Simulation summary

Formula	Symmetry	Method	Remark	Result
Ti₄Ta₂Ni₇	R3̄m	r2SCAN	the magnetic order is undecided	highest magnetic moment on any atom 0.33 μB; saturation magnetisation μ_0M_s 0.00 T; unsigned degree of spin polarisation at E_F 0.0 %; ferromagnetic stabilization energy relative to the lowest competing magnetic order -2 meV per magnetic atom
Hf4V2O11	C2/m	PBE	-	magnetic moment 0.00 μ_B/atom
SrZnAl2Ge	I4mm	r2SCAN	-	formation energy from the elements -0.39 eV atom⁻¹
MnMoO₄F₂	P1	r2SCAN+U	-	G 62.7 GPa; E-modulus 135 GPa
MgIrZn₂	I4/mmm	derived from the RPA on formation and cohesion (on PBEsol's orbitals)	-	ΔE_f per Mg atom (RPA) -1.21 eV
Mn₂(BF₄)F₃	C2	r2SCAN+U+rVV10	-	calculated smallest valence-to-conduction band separation at the same k-point 4.45 eV
Hg₂MnF₆	I4/m	r2SCAN+U	-	magnetic moment 0.00 μ_B/atom
cubic perovskite KMnF₃	-	r2SCAN+U	-	energy difference ΔE = E(AFM) − E(FM) with both states in the same structure -33.3 meV per magnetic atom; change in E_AFM − E_FM per 1% volume expansion 1.76 meV per magnetic atom; ratio of local moment magnitudes in the ferromagnetic state to those in the antiferromagnetic state 1.01; excess volume ΔV/V of the FM configuration over the antiparallel configuration 0.54 %; percentage loss of antiferromagnetic stabilisation energy (vs FM) under 1% tensile volumetric strain 5.3 %; energy difference E_FM − E_AFM at the same geometry 33 meV per magnetic atom